DFT results

methylated amorphous SiO$_2$ with 2.8 Si-CH$_3$/nm² and 1.4 OH/nm² (model of SiOCH), reaction O-H* + AsH3 → O-AsH2* + H2, 1.45 nm² cell, gas at 10 Pa by transition-state theory on rev-vdW-DF2//r2SCAN+rVV10 (remark: this method missed its lab check on sticking probabilities; one patch of a glass that a learned potential made; the slab may have a lower form) => Arrhenius activation energy E$_a$ with the adsorbed state as initial state, T = 250 °C 2.37 eV, common logarithm of the forward reaction rate coefficient (per second, from the adsorbed state) at 250 °C -11.8, log10 of the rate constant of the reverse reaction in s⁻¹ at 250 °C -8.4, log10 of the reactive sticking probability at 250 °C -23.9